AsGa6P5 in No. 5 was studied in HSE06@PBE, where its calculated band gap equals 2.1 eV.
A substitutional calcium impurity at the strontium site in Ag2GaSr in No. 166 (25% Ca-doped) was studied in MS2, where its density of states within about 0.4 eV of the Fermi level equals 0.464 states/eV per atom.
Within PBEsol, an ordered Si0.5Ge0.25Sn0.25(11-20) slab in No. 160 (8.2 Å thick hydrogen-passivated film) is found to have a distance between the film's outermost nuclei other than H of 6.306 Å and a shortest distance between two atoms other than H of 2.343 Å.
As measured, ZnSe (F-43m) has a formation enthalpy of -163.18 kJ/mol, or -0.8456 eV/atom. Within PBEsol, wurtzite zinc monoselenide in No. 186 is found to have an energy of formation of -0.7 eV per atom.
Within PBEsol, AlCu3In2O6 in No. 12 (remark: doubtful) is found to have a hole mass (harmonic mean over directions) of 2.926 m_e.
Within PBEsol, a Ge2SbTa(11-20) slab in No. 160 (5.5 Å slab) is found to have a mean distance to the nearest neighbour of 2.634 Å, a distance between the film's outermost nuclei of 4.469 Å and a shortest distance between two atoms of 2.524 Å.
Within PBE, a neutral antimony-site vacancy in Al4Bi2PSb in No. 156 (32-atom cell, μi = μi(pure element)) is found to have a defect formation energy of 2.7 eV.
Within PBE, GaIn2Sb3 in No. 156 is found to have a lattice constant a of 4.596 Å and a lattice constant c of 11.27 Å.